[HSEsol] CuLiNa2S2 (P-6m2, No. 187): calculated Eg = 1.83 eV
[HSE06@PBE] tetragonal O2Zr, under uniaxial strain of +2% in the [110] direction: calculated lowest direct bandgap = 6.020 eV; vs measured: O2Zr (tetragonal, P42/nmc): smallest direct gap 5.87 eV (film, nanostructure, 5 nm layers in Al2O3 nanolaminate, Al2O3 absorption subtracted, optical transmission and reflection)